| Formula | Case | Functional | Remark | Thermodynamic energy threshold E_thr at 0 K [eV] |
|---|---|---|---|---|
| gas-phase dissociative ionization e⁻ + Co(EtCp)F → Co(EtCp) + F⁺ + 2 e⁻ | - | r2SCAN-D4//ωB97X-D3(BJ) | not checked against measurements | 23.01 |
| gas-phase dissociative ionization e⁻ + AlH(NMe2) → AlH + NMe2⁺ (rearranged) + 2 e⁻ | - | r2SCAN-D4//ωB97X-D3(BJ) | not checked against measurements | 8.61 |
| the gas-phase dissociative ionization e⁻ + ScCl3(py) → ScCl2(py) + Cl⁺ + 2 e⁻ | py: pyridine | PBE0-D3(BJ)//ωB97X-D3(BJ) | not checked against measurements | 18.18 |
| gas-phase dissociative electron attachment e⁻ + As(NH2)(NHtBu)2 → As(NH2)(NHtBu)⁻ + NHtBu | - | PBE0-D3(BJ)//ωB97X-D3(BJ) | not checked against measurements | 1.99 |
| gas-phase dissociative ionization e⁻ + TeMe(NHtBu) → Te(NHtBu) + CH3⁺ + 2 e⁻ | - | B2GP-PLYP-D3(BJ)//ωB97X-D3(BJ) | not checked against measurements | 11.84 |
| the gas-phase dissociative ionization e⁻ + Sc(SiMe3)Cl2 → Sc(SiMe3)Cl + Cl⁺ + 2 e⁻ | - | CCSD(T)//ωB97X-D3(BJ) | not checked against measurements | 18.26 |
| gas-phase dissociative electron attachment e⁻ + NbF5(SMe2) → NbF4(SMe2)⁻ (as loosely held pieces) + F | - | PBE0-D3(BJ)//ωB97X-D3(BJ) | not checked against measurements | 4.38 |
| gas-phase dissociative ionization e⁻ + Hf(NMe2)3(SMe) → Hf(NMe2)3⁺ + SMe + 2 e⁻ | - | ωB97M-V//ωB97X-D3(BJ) | not checked against measurements | 9.37 |
| gas-phase dissociative ionization e⁻ + MoO2H(iPr-amd) → MoO2(iPr-amd) + H⁺ + 2 e⁻ | iPr-amd: N,N'-diisopropylacetamidinato | PBE0-D3(BJ)//ωB97X-D3(BJ) | not checked against measurements | 15.96 |
| the gas-phase dissociative ionization e⁻ + NbF5(thf) → NbF5⁺ + THF + 2 e⁻ | thf: tetrahydrofuran | PBE0-D3(BJ)//ωB97X-D3(BJ) | not checked against measurements | 14.21 |
| the gas-phase dissociative electron attachment e⁻ + SnF4(CO) → SnF3(CO)⁻ (as loosely held pieces) + F | - | CCSD(T)//ωB97X-D3(BJ) | not checked against measurements | 0.59 |
| the gas-phase dissociative ionization e⁻ + Hf(NMe2)3(SMe) → Hf(NMe2)2(SMe) + NMe2⁺ (rearranged) + 2 e⁻ | - | B2GP-PLYP-D3(BJ)//ωB97X-D3(BJ) | not checked against measurements | 10.03 |
| process BCl2(NC4H8)(g) + e⁻ → BCl2(g) + NC4H8⁺(g, rearranged) + 2e⁻ | ligand: pyrrolidino | r2SCAN-D4//ωB97X-D3(BJ) | not checked against measurements | 10.38 |
| the gas-phase dissociative electron attachment e⁻ + NbPhF4 → NbF4 + Ph⁻ | - | PBE0-D3(BJ)//ωB97X-D3(BJ) | not checked against measurements | 1.83 |
| the gas-phase ion-pair formation e⁻ + Ni(OH)(dmap) → Ni(dmap)⁺ + OH⁻ + e⁻ | dmap: 1-dimethylamino-2-propoxo | ωB97M-V//ωB97X-D3(BJ) | not checked against measurements | 8.86 |
| the gas-phase dissociative ionization e⁻ + IrCp(CO)(NCMe) → IrCp(NCMe)⁺ (rearranged) + CO + 2 e⁻ | NCMe: acetonitrile | PBE0-D3(BJ)//ωB97X-D3(BJ) | not checked against measurements | 8.73 |
| gas-phase ion-pair formation e⁻ + W(CO)5(PMe3) → W(CO)5⁻ + PMe3⁺ + e⁻ | - | B2GP-PLYP-D3(BJ)//ωB97X-D3(BJ) | not checked against measurements | 8.08 |
| gas-phase dissociative electron attachment e⁻ + TaEtCl3 → TaEtCl2⁻ + Cl | - | CCSD(T)//ωB97X-D3(BJ) | not checked against measurements; a ground state's spin is unsure | 3.44 |
| dissociative attachment of an electron to an isolated CoCl2(thf) molecule to give CoCl(thf) and an atomic chlorine anion | thf: tetrahydrofuran | PBE0-D3(BJ)//ωB97X-D3(BJ) | not checked against measurements | 0.37 |
| the gas-phase dissociative ionization e⁻ + Ti(CH2tBu)Cl3 → Ti(CH2tBu)Cl2 + Cl⁺ + 2 e⁻ | - | PBE0-D3(BJ)//ωB97X-D3(BJ) | not checked against measurements | 17.15 |
| the gas-phase dissociative electron attachment e⁻ + InBr3(NCMe) → InBr2(NCMe) + Br⁻ | NCMe: acetonitrile | CCSD(T)//ωB97X-D3(BJ) | not checked against measurements | 0.18 |
| gas-phase dissociative ionization e⁻ + AsCl2(OiPr) → AsCl(OiPr) + Cl⁺ + 2 e⁻ | - | r2SCAN-D4//ωB97X-D3(BJ) | not checked against measurements | 16.44 |
| gas-phase ion-pair formation e⁻ + CrO2Et2 → Cr(O)Et2⁺ (rearranged) + O⁻ + e⁻ | - | ωB97M-V//ωB97X-D3(BJ) | not checked against measurements; unsure, as CCSD(T) disagrees; the double hybrid and the other functionals disagree | 10.66 |
| the gas-phase ion-pair formation e⁻ + SiH(NMe2) → SiH⁻ + NMe2⁺ (rearranged) + e⁻ | - | CCSD(T)//ωB97X-D3(BJ) | not checked against measurements | 8.60 |
| gas-phase dissociative ionization e⁻ + Nb(SiMe3)F4 → Nb(SiMe3)F3 + F⁺ + 2 e⁻ | - | ωB97M-V//ωB97X-D3(BJ) | not checked against measurements | 22.77 |
| gas-phase dissociative ionization e⁻ + PtCl2(PMe3) → PtCl2⁺ + PMe3 + 2 e⁻ | - | ωB97M-V//ωB97X-D3(BJ) | not checked against measurements | 13.60 |
| the gas-phase dissociative ionization e⁻ + Y(NEtMe)2(OH) → Y(NEtMe)2 + OH⁺ + 2 e⁻ | - | PBE0-D3(BJ)//ωB97X-D3(BJ) | not checked against measurements | 18.16 |
| the gas-phase dissociative ionization e⁻ + Ru(allyl)I(CO) → RuI(CO)⁺ + allyl + 2 e⁻ | - | CCSD(T)//ωB97X-D3(BJ) | not checked against measurements; some of this molecule's thresholds have a large triples correction | 11.63 |
| gas-phase dissociative ionization e⁻ + YPhCl2 → YCl2⁺ + Ph + 2 e⁻ | - | ωB97M-V//ωB97X-D3(BJ) | not checked against measurements | 10.07 |
| gas-phase dissociative electron attachment e⁻ + SeH(hmds) → Se(hmds) + H⁻ | hmds: bis(trimethylsilyl)amido | r2SCAN-D4//ωB97X-D3(BJ) | not checked against measurements | 2.05 |
| gas-phase dissociative ionization e⁻ + InMe3(SMe2) → InMe2(SMe2)⁺ + CH3 + 2 e⁻ | - | CCSD(T)//ωB97X-D3(BJ) | not checked against measurements | 7.89 |
| gas-phase dissociative ionization e⁻ + SnCl2(NMe2) → SnCl2⁺ + NMe2 + 2 e⁻ | - | CCSD(T)//ωB97X-D3(BJ) | not checked against measurements | 11.06 |